First-principles data

CuSiY in I4_1md / r2SCAN meta-GGA / unscreened Drude plasma energy: 4.16 eV / lowest bare plasma energy over all polarisations: 4.10 eV / first (lowest) plasmon energy: 14.89 eV / plasmonic figure of merit −ε′/ε″ at 633 nm: 0.71 / total solar absorptance of an opaque surface: 45 % / T_lum (film thickness 10 nm): 52 %
AgGaIn2Sn in P4/nmm / r2SCAN meta-GGA / L* value: 94 / CIELAB a*: 2 / colour coordinate b*: 0.00 / colour coordinate C* (CIELAB): 2
RbHgNpTe3 in Cmcm / r²SCAN+rVV10 / ⟨q_Bader⟩(Rb): 0.80 e / ⟨q_Bader⟩(Hg): 0.01 e / ⟨q_Bader⟩(Np): 1.67 e / ⟨q_Bader⟩(Te): -0.83 e
O5PTeTl in P-1 / r2SCAN meta-GGA / density-of-states mass of conduction electrons: 1.7 mₑ / conduction-band effective DOS at room temperature: 5.6e+19 per cm³ / energy difference between the first and second conduction bands: 0.30 eV / hole effective mass: 3.3 mₑ / mdh*: 5.2 mₑ / effective density of states at the valence band edge at room temperature: 3e+20 per cm³
cubic Laves phase Ir2Nd / r2SCAN meta-GGA / absorption cross section per unit volume of a small sphere in water from 400 to 700 nm: 11 μm²/μm³ / absorption cross section per unit volume of a small sphere in water from 700 to 1350 nm: 2.7 μm²/μm³
DyMn2O5 in Pbam / r²SCAN+U / average Bader volume of Dy: 12.9 Å³ / average Bader volume of Mn: 7.7 Å³ / average Bader volume of O: 11.8 Å³
Ag2Cl6Li2Mg in C2/m / r2SCAN meta-GGA / ⟨q_Bader⟩(Li): 0.91 e / ⟨q_Bader⟩(Ag): 0.64 e / ⟨q_Bader⟩(Mg): 1.74 e / ⟨q_Bader⟩(Cl): -0.81 e
AsGaN2Zr4 in P-6m2 / r2SCAN meta-GGA / reflectance (λ = 450 nm): 57 % / reflectance (λ = 550 nm): 51 % / reflectance (λ = 633 nm): 53 % / reflectance (λ = 650 nm): 53 %
Au2BaO4 in I4_1/a / r2SCAN meta-GGA / computed lowest direct bandgap including spin-orbit interaction: 1.78 eV
Ag7Au2Pt2 in C2/m / r2SCAN meta-GGA / unscreened Drude plasma energy: 5.20 eV / lowest bare plasma energy over all polarisations: 4.78 eV / plasmonic figure of merit −ε′/ε″ at 633 nm: 0.56 / total solar absorptance of an opaque surface: 33 % / T_lum (film thickness 10 nm): 30 % / width of the photon-energy range with hyperbolic dispersion: 0.00 eV
CaO6SnTe in P-31c, Sn-119 Moessbauer spectrometry / r2SCAN meta-GGA / isomer shift at Sn nuclei (CaSnO3 or SnO2 standard): 0.14 mm/s / electric quadrupole splitting at the tin nucleus: -0.56 mm/s / tin electric field gradient (Vzz): 6.70 ×10²¹ V/m² / η of the EFG at Sn: 0.00
GaAl2VO6 in R3 / r²SCAN+U shifted to the HSE06 gap / zero-frequency electronic refractive index: 1.88 / ε∞: 3.53 / refractive index at a wavelength of 589 nm: 1.90 / Δn(λ → ∞): 0.039 / optical anisotropy Δn (589 nm): 0.042 / Abbe value: 48